DFT results

wurtzite MnO in P63mc by DFT-HSE06 -> computed band gap 1.96 eV; vs observed: MnO (Fm-3m): band gap = 3.6 eV (298 K)